## Ga2AlAs3 [P6_3mc], In substituting for Ga (In_Ga) (site 2 of 2), 1 in 12
optB88-vdW results
remark: doubtful: it includes the strain energy of another functional's geometry
energy of substitution: 0.4 eV

## 2H-SiC [P63mc], (10-10) surface, 8.0 Å film, hydrogen-capped
r2SCAN+rVV10 results
remark: doubtful: it includes the strain energy of another functional's geometry
surface energy referenced to the bulk and molecular H2: 0.168 J/m^2

## Al5P3As2 [R3m], Ga substituting for Al (site 1 of 5), 1 in 15
HSE06@PBE results
computed widest band gap in the vicinity of the Fermi level: 2.003 eV
computed electronic gap between occupied and empty levels: 2.003 eV

## rocksalt zirconium carbide [Fm-3m], (001) facet, 9.3 Å film
PBE results
remark: doubtful: it includes the strain energy of another functional's geometry
γ_surf: 1.6 J/m^2
observed: ZrC (Fm-3m): mean surface energy = 0.9 J/m²

## CuSnO2 [I4mm], (100) facet, 7.7 Å film
SevenNet-0 (machine-learned potential) results
γ_surf: 0.5 J/m^2

## Hf2RuNi [Fm-3m]
PBE results
cell length a: 6.448 angstrom
density: 12.80 g/cc
⟨d_NN⟩: 2.792 angstrom
separation of the closest pair of atoms: 2.792 angstrom

## TiSn2S3Se3 [R3]
SevenNet-0+D3(BJ) (machine-learned potential) results
Hill-averaged shear modulus G_H: 12.79 GPa
isotropic Young's modulus in the Voigt–Reuss–Hill (VRH) scheme: 34.31 GPa
elastic tensor component C11: 95.02 GPa
elastic tensor component C12: 38.17 GPa
elastic tensor component C13: 21.15 GPa
elastic tensor component C33: 31.47 GPa

## rock-salt LaSb [Fm-3m], (110) surface, 6.8 Å film
PBE results
vacuum work function: 3.5 eV

## Y2Sc3N5 [Immm], (010) facet, 9.3 Å film
PBEsol results
⟨d_NN⟩: 2.226 angstrom
slab thickness between the outermost nuclei: 7.082 angstrom
separation of the closest pair of atoms: 2.140 angstrom

## In3GaSe4 [Pm]
PBE+D3(BJ) results
bulk modulus: 28 GPa

## tantalum carbide [I4/mmm], N substituting for C (N_C), under -2% of biaxial strain in the (001) plane, 1 in 16
LDA results
remark: doubtful: the k-mesh, or the interpolation on it, may be too coarse
mean density of states in a window of roughly ±0.4 eV centred on E_F: 0.294 states/eV per atom

## B2 ZrOs, (110) facet, 13.9 Å film
PBE results
mean density of states in a window of roughly ±0.2 eV centred on E_F: 0.609 states/eV per atom